DFT results

Formula, Case, Functional, Remark, Result
non-crystalline SiO2 with 4.1 surface OH per nm², "reaction O-SiCl3* + H2O → O-SiCl2(OH)* + HCl (co-reactant's ligand exchange; following O-H* + SiCl4 → O-SiCl3* + HCl; the grafted Si is bonded to one O of the surface), 1.45 nm² surface cell", rev-vdW-DF2//r2SCAN+rVV10, not checked against measurements; one patch of a glass that a learned potential made, "energy of adsorption before reaction, with negative values for bound states -0.51 eV; ΔE_rxn from the separated reactants to the separated products -0.05 eV; energy of the separated products relative to the separated reactants, at the best site found -0.28 eV; reaction energy ΔE, separated reactants → adsorbed products (before desorption) -0.38 eV; energy required to desorb the gaseous product 0.33 eV"
Si(100)-(2×1) surface with every surface dimer terminated by one H per atom, "etch step (*Si)2(*SiH)SiH + CF2(g) → (*Si)(*SiH)SiH-CF2-*Si (CF2 inserting into the Si-Si back bond), 1.18 nm² surface cell", HSE06-D3(BJ)//r2SCAN+rVV10, not checked against measurements, "energy of adsorption before the reaction step (negative if bound) -0.18 eV; energy of reaction, separated reactants to product -1.68 eV"